First-principles data

Crystal & Symmetry & Theory & Remark & Result \\
\hline
Ni1 Se5 Te1 & #1 & r2SCAN+rVV10 & - & computed smallest valence-to-conduction band separation at the same k-point 0.33 eV \\
GeIr2O7 & C2221 & r²SCAN & - & density 8.83 g/cm³; energy above the lowest-energy combination of other phases 47 meV/atom; atomisation energy per atom 4.87 eV per atom; Fermi-level density of states 0.34 per eV per atom \\
La2 Pd1 S5 & #14 & r2SCAN+rVV10 & - & mean atomic volume 21.8 Å3/atom \\
Br2 Xe1 & #83 & r2SCAN+rVV10 & - & mean atomic volume 44.2 Å3/atom \\
Cl7 I1 S1 & #1 & HSE06+D3 & - & ΔHf -0.27 eV per atom \\
Cu5 Fe1 Ga2 O13 Sc4 & #187 & r2SCAN+U, by a search for non-collinear orders & - & net magnetisation with non-collinear spins allowed 0.00 μB per formula unit \\
Mn1 Sb2 Se5 & #1 & r2SCAN+rVV10 & the magnetic order is undecided & magnetization M 0.38 Bohr magnetons per atom \\
Cd2 Ga3 P3 Se2 & #5 & r2SCAN+rVV10 & - & mean atomic volume 23.1 Å3/atom \\
Fe3 Mn4 Sb3 & #164 & r2SCAN+rVV10 & - & mean atomic volume 17.4 Å3/atom \\
Na4CdOF4 & I4/mmm & HSE & - & computed smallest valence-to-conduction band separation at the same k-point 4.25 eV; computed Eg^SOC 2.16 eV \\
Sn2 Sr1 Zn1 & #11 & r²SCAN & - & density 5.93 g/cm³; atomisation energy per atom 2.91 eV per atom; Fermi-level density of states 0.228 per eV per atom \\
Ti7V17O56 & P-1 & r2SCAN+U & - & density 2.81 g/cm³; energy above the lowest-energy combination of other phases 1 meV/atom \\
Pb4 Po3 Sr12 Te13 & #229 & HSE & - & computed VBM–CBM gap 1.86 eV \\
Ba1 Ho1 Li3 O4 & #62 & r²SCAN & - & density 5.63 g/cm³; energy above the lowest-energy combination of other phases 70 meV/atom \\
WRu3 & P-6m2 & r²SCAN & - & bulk modulus K 328 GPa \\
C1 O2 Ti6 & #162 & r²SCAN & - & bulk modulus K 196 GPa \\